{"formula": "MnSc2VO6", "sg": "R3, rhombohedral", "xc": "r2SCAN", "remark": "the magnetic order is undecided", "magnetic moment per atom [Bohr magnetons per atom]": 0.00}
{"formula": "Li2IrPb", "sg": "F-43m, cubic", "xc": "r2SCAN", "magnetic moment per atom [Bohr magnetons per atom]": 0.00}
{"formula": "LiFeIn2O5", "sg": "P3m1, trigonal", "xc": "r²SCAN+U", "magnetic moment per atom [Bohr magnetons per atom]": 0.00}
{"formula": "Co2Si2O7", "sg": "P-31m, trigonal", "xc": "r2SCAN", "magnetic moment per atom [Bohr magnetons per atom]": 0.00}
{"formula": "LaNi2Sb2", "sg": "I4/mmm, tetragonal", "xc": "r2SCAN", "magnetic moment per atom [Bohr magnetons per atom]": 0.00}
{"formula": "LaNi3B2", "sg": "P6/mmm, hexagonal", "xc": "PBE", "magnetic moment per atom [Bohr magnetons per atom]": 0.00}
{"formula": "KCuNiSe2", "sg": "I-4m2", "xc": "r2SCAN", "magnetic moment per atom [Bohr magnetons per atom]": 0.00}
{"formula": "Co4NiPt", "sg": "C2/m, monoclinic", "xc": "r2SCAN", "magnetic moment per atom [Bohr magnetons per atom]": 1.45}
{"formula": "VSiB", "sg": "I41/amd", "xc": "r2SCAN", "magnetic moment per atom [Bohr magnetons per atom]": 0.00}
{"formula": "Zr2Ni3Rh3", "sg": "Pmmm, orthorhombic", "xc": "r2SCAN", "magnetic moment per atom [Bohr magnetons per atom]": 0.23}
{"formula": "NiTiO2F2", "sg": "I41md", "xc": "r²SCAN+U", "magnetic moment per atom [Bohr magnetons per atom]": 0.00}
{"formula": "Ba2CuSbTe", "sg": "P63/mmc", "xc": "r2SCAN", "magnetic moment per atom [Bohr magnetons per atom]": 0.00}
{"formula": "Tl3TcO5", "sg": "R-3", "xc": "r2SCAN", "magnetic moment per atom [Bohr magnetons per atom]": 0.00}
{"formula": "Sr4Ti2Ge3O10", "sg": "C2/m, monoclinic", "xc": "r2SCAN", "magnetic moment per atom [Bohr magnetons per atom]": 0.00}
{"formula": "RbSrCl3", "sg": "Pnma, orthorhombic", "xc": "r²SCAN+rVV10", "magnetic moment per atom [Bohr magnetons per atom]": 0.00}
{"formula": "thallous chloride (TlCl)", "sg": "Fm-3m, cubic", "xc": "PBE", "magnetic moment per atom [Bohr magnetons per atom]": 0.00}